Task: estimate the DFT-PBE result for a 2D form of CrPSe4.
Answer: calculated band gap 0.23 eV